Simulation summary

amorphous Al2O3 with 7.2 F per nm², aniline adsorbed, 1.11 nm² cell | r2SCAN+rVV10 (remark: includes a rearrangement of the surface; one patch of a glass that a learned potential made; the slab has a lower form) | shortest adsorbate–surface N–Al distance (N of the adsorbate, Al of the surface): 2.03 Å | Δd_max(N–C)/d_0 upon adsorption: 5 % | Bader net charge of the adsorbate: 0.07 e
clean NiAl(110), aniline adsorbed, 0.92 nm² cell | r2SCAN+rVV10 | shortest adsorbate–surface N–Al distance (N of the adsorbate, Al of the surface): 2.16 Å | Δd_max(N–C)/d_0 upon adsorption: 3 % | Bader net charge of the adsorbate: -0.07 e